{"formula": "ordered Sn0.375Ge0.625", "sg": "Cm, no. 8", "xc": "LAK", "density of states within about 0.2 eV of the Fermi level [states/eV per atom]": 0.049}
{"formula": "ordered Ga0.5Al0.5As0.75Sb0.25", "sg": "Pm, no. 6", "xc": "LDA", "shear modulus (Hill average) [GPa]": 41.03, "Young's modulus (Hill average) [GPa]": 102.7, "Poisson's ratio (Hill average)": 0.251, "Vickers hardness (empirical estimate) [GPa]": 6.196, "longitudinal speed of sound in a polycrystal [km/s]": 5.102}